- Ca2NCl [P-3m1], S substituting for N, 1 in 9: DFT (PBE) (remark: doubtful: the moment doesn't fit the electron count, so bands are partly filled on this k-mesh) net spin moment of the cell 0.548 μB, largest spin moment on one atom 0.013 μB
- Ga$_{3}$InS$_{4}$ [P3m1, trigonal], P replacing S (PS) (site 2 of 4), on 1 of 16 sublattice sites: DFT (LDA) (remark: doubtful) net spin moment of the cell 0.381 μB, largest spin moment on one atom 0.041 μB
- Ga$_{2}$PAs [R3m, rhombohedral], neutral Ga antisite on the P site (GaP) (site 1 of 2), 32-atom simulation cell: DFT (PBEsol) (remark: doubtful) net spin moment of the cell 0.109 μB, largest spin moment on one atom 0.014 μB
- AlBN$_{2}$ [R3m, rhombohedral], neutral Al monovacancy (VAl), 28-atom simulation cell: rSCAN net spin moment of the cell 3 μB, largest spin moment on one atom 0.336 μB
- MgCd2PAs [P3m1], neutral Cd vacancy (next to 3 As, 3 Cd and 1 P), 30-atom cell: DFT (LDA) (remark: doubtful) net spin moment of the cell 0.000 μB
- α-Si$_{3}$N$_{4}$, neutral Si monovacancy (VSi) (site 2 of 2), 28-atom simulation cell: DFT (PBEsol) (remark: doubtful: the moment doesn't fit the electron count, so bands are partly filled on this k-mesh) net spin moment of the cell 1.482 μB, largest spin moment on one atom 0.159 μB
- Ti$_{2}$Si$_{3}$C$_{5}$ [R3m, rhombohedral], P replacing Si (PSi) (site 2 of 3), 11.1% P doping: DFT (PBE) (remark: doubtful) net spin moment of the cell 1 μB, largest spin moment on one atom 0.171 μB
- HgCuAgI$_{4}$ [P222, orthorhombic], Ga replacing Hg (GaHg), on 1 of 4 sublattice sites: DFT (PBEsol) (remark: doubtful) net spin moment of the cell 0.499 μB, largest spin moment on one atom 0.118 μB